Simulation summary

r²SCAN+rVV10 run on W₁₉S₃₆ (space group No. 146) finished: magnetization M = 0.00 μB/atom
r²SCAN run on Rh2TiAl (space group I4/mmm) finished: magnetization M = 0.00 μB/atom
r²SCAN run on Ti₃Te₂O₁₂ (space group No. 149) finished: magnetization M = 0.00 μB/atom
r²SCAN run on MoW₃Sn₄Ti₆O₃₂ (space group No. 1) finished: magnetization M = 0.00 μB/atom
r²SCAN run on Ti₂MnO₅ (space group No. 15) finished: magnetization M = 0.00 μB/atom
r²SCAN run on Y₄C₅ (space group No. 55) finished: magnetization M = 0.00 μB/atom
r²SCAN+rVV10 run on HgCs₂O₂ (space group No. 139) finished: magnetization M = 0.00 μB/atom
r²SCAN run on Re₂Ta₃Mg₂Na (space group No. 123) finished: magnetization M = 0.00 μB/atom
r²SCAN+rVV10 run on SrCaSn2O6 (space group Pmc21) finished: magnetization M = 0.00 μB/atom
r²SCAN run on RhPtO₂ (space group No. 194) finished: magnetization M = 0.00 μB/atom
r²SCAN run on Sn₁₀Cd₁₁Li₁₈S₃₈ (space group No. 1) finished: magnetization M = 0.00 μB/atom
r²SCAN+rVV10 run on CaEu2As4 (space group Fdd2) finished: magnetization M = 2.00 μB/atom
r²SCAN run on AuHf (space group No. 63) finished: magnetization M = 0.00 μB/atom
r²SCAN run on Be₃Cu (space group No. 115) finished: magnetization M = 0.00 μB/atom
r²SCAN+U run on Co₂SeO₃F₂ (space group No. 62) finished: magnetization M = 0.00 μB/atom
r²SCAN run on Na₆C₂O₆S (space group No. 2) finished: magnetization M = 0.00 μB/atom